Calculated properties

- L21 Pd2ZrIn: DFT-r2SCAN ΔH_f -0.75 eV atom⁻¹